Computed values

monoclinic HfO2 in P21/c, Os on Hf's site, charge +1, spin 3/2, about C1 symmetry / r²SCAN on HSE06 geometries / net spin on all the Hf atoms 0.06 electrons / net spin on all the O atoms 0.90 electrons / net spin on all the Os atoms 2.04 electrons